Computed values

Pt4Zn3Al [I4/mmm, #139]
functional: optPBE-vdW
electronic density of states near the Fermi level (within about 0.2 eV): 0.223 states/eV per atom

Lu2NS [R3m, #160], cell parameters taken from Sc2NS
functional: DFT-r2SCAN
electronic density of states near the Fermi level (within about 0.2 eV): 0.349 states/eV per atom
mean Fermi velocity ⟨v_F⟩: 4.636 10⁵ m/s
Drude plasma energy ħω_p averaged over directions: 3.933 eV
in-plane Drude plasma frequency: 4.581 eV
Drude plasma frequency for light polarized along c: 2.106 eV
⟨ρλ⟩ (orientational average): 16.33 10⁻¹⁶ Ω m²

Ti2IrSi2 [Immm]
functional: AM05
electronic density of states near the Fermi level (within about 0.2 eV): 0.791 states/eV per atom

Ti4MoAl [P4/mmm, #123], cell parameters taken from V4MoAl
functional: DFT-r2SCAN
electronic density of states near the Fermi level (within about 0.2 eV): 1.050 states/eV per atom
Drude plasma energy ħω_p averaged over directions: 5.102 eV
in-plane Drude plasma frequency: 6.082 eV
⟨ρλ⟩ (orientational average): 7.268 10⁻¹⁶ Ω m²
in-plane ρ_0 × λ (⊥ c): 5.200 10⁻¹⁶ Ω m²
ρλ along the c-axis: 35.48 10⁻¹⁶ Ω m²

CaLaIn4 [Imm2], -3% uniaxial strain along [100]
functional: DFT-r2SCAN
electronic density of states near the Fermi level (within about 0.2 eV): 0.496 states/eV per atom
strain-induced change in total energy: 5.743 meV/atom
uniaxial stress (tension positive): -2.203 GPa

HfTi2Re [Immm, #71]
functional: DFT-r2SCAN
electronic density of states near the Fermi level (within about 0.2 eV): 0.870 states/eV per atom
mean Fermi velocity ⟨v_F⟩: 2.914 10⁵ m/s

ThCr2Si2-type SrCo2Si2
functional: DFT-HSE06
electronic density of states near the Fermi level (within about 0.2 eV): 0.204 states/eV per atom

TaNbCSn [P-3m1, #164], cell parameters taken from VNbCSn
functional: PBEsol+SOC
electronic density of states near the Fermi level (within about 0.2 eV): 0.396 states/eV per atom